First-principles data

AlHfO6Ta (space group #102) / r²SCAN / heat of formation: -3.43 eV per atom
RhNi3Al4 (space group P4/mmm) / GGA-PBEsol / heat of formation: -0.76 eV per atom
Hf2O8SnZr (space group #121) / r²SCAN / heat of formation: -3.34 eV per atom
Ba6O8Zr (space group #225) / LDA / heat of formation: -3.03 eV per atom
S2Se8Sn3V2 (space group #156) / r2SCAN+rVV10 / heat of formation: -0.57 eV per atom
HfPt2S3Se3 (space group P3m1) / HSE06+D3(BJ) (remark: doubtful: it includes the strain energy of another functional's geometry) / heat of formation: -0.82 eV per atom
CaGeSe2O8 (space group R-3m) / GGA-PBEsol / heat of formation: -1.16 eV per atom
Nb15Ti (space group #221) / PET-OMAD-S (machine-learned potential) / heat of formation: 0.01 eV per atom
Zr2PbB (space group R-3m) / GGA-PBEsol / heat of formation: -0.54 eV per atom
CoCu11 (space group #12) / r2SCAN+rVV10 / heat of formation: 0.04 eV per atom
Li3N (space group #191) / PET-OMAD-S (machine-learned potential) / heat of formation: -0.42 eV per atom [measured: formation enthalpy -165 kJ/mol (298 K)]
Ag3La4Pd (space group #25) / r2SCAN+SOC (remark: doubtful: it includes the strain energy of another functional's geometry) / heat of formation: -0.40 eV per atom
FeNiPd (space group #12) / mBEEF / heat of formation: -0.14 eV per atom
AlCo3U2 (space group #194) / OFR2 (remark: doubtful: it includes the strain energy of another functional's geometry) / heat of formation: -0.30 eV per atom
Fe3Ga4Ru (space group #123) / LDA (remark: doubtful: it includes the strain energy of another functional's geometry) / heat of formation: -0.23 eV per atom
AuOF (space group C2/m) / LDA (remark: doubtful: it includes the strain energy of another functional's geometry) / heat of formation: -0.37 eV per atom